YPt2Cu2 (space group I4/mmm), Cu_i (q = 0) defect, 25-atom cell; mBEEF; DOS within ~0.4 eV of E_F: 0.364 states/eV per atom
Ta3NbV2N3 (space group P1); DFT (r2SCAN); formation energy from the elements: -1.02 eV atom⁻¹
cubic Laves phase TaCo2, Mo_Co defect, 1 in 16; PET-OMat-S (machine-learned potential); ΔE_sub: 0.67 eV
Mg6SSe5 (space group C2/m); hybrid DFT (HSE06); calculated energy band gap: 2.78 eV
Fe2Mo (space group P63/mmc); DFT (r2SCAN); DOS within ~0.4 eV of E_F: 0.800 states/eV per atom; spin polarization near E_F: -5.97 %; maximum local spin moment: 2.730 μ_B
Y2PtTe(11-20) surface (space group R3m), 10.3 Å film; r2SCAN+SOC; DOS within ~0.2 eV of E_F: 0.367 states/eV per atom
Mn2NiO8, Tc_Mn defect in a sheet, 1 in 6; DFT (r2SCAN); IP: 8.25 eV
Hf4FeIr3 (space group I4/mmm), Ir_Hf (q = 0) defect, 32-atom cell, from the pure elements; DFT-PBEsol (remark: doubtful); ΔE_f: 1.78 eV
TaW3S2Se6 (space group P3m1), As_S defect (site 2 of 2), 1 in 6; DFT (LDA); DOS within ~0.4 eV of E_F: 0.309 states/eV per atom
PtNi2 (space group C2/m); r2SCAN+rVV10; total magnetic moment per atom: 0.68 μ_B/atom
Ti4TaRu3Al2 (space group P4mm), Va_Ti (q = 0) defect (site 4 of 4), 40-atom cell, from the pure elements; DFT (r2SCAN); ΔE_f: 1.39 eV
Si3C (space group Cmcm), O_i (q = 0) defect, 32-atom cell, C-rich; DFT-PBEsol; ΔE_f: -3.08 eV
W2VReS8 (space group Pmm2), Va_W (q = 0) defect (site 2 of 2), 24-atom cell, from the pure elements; r2SCAN+D3(BJ); ΔE_f: 6.65 eV
β-PbO (space group Pbcm), Pd_Pb defect, 1 in 16; DFT-PBEsol (remark: doubtful: it includes the strain energy of another functional's geometry); ΔE_sub: 2.57 eV
Mg4Se2IBr3 (space group Cm); r2SCAN+D3(BJ); hole effective mass m_h* harmonically averaged over directions: 0.642 m_0; modulus of rigidity (Hill average): 15.53 GPa; Hill Young's modulus E_H: 38.98 GPa; formation energy referenced to the P-3m1 phases of Mg2SeI2 and Mg2SeBr2: 3.045 meV/atom; ν_H: 0.255
Sc3Cu2AgSe6 (space group P-31m); DFT (LDA); average volume per atom: 19.0 A^3/atom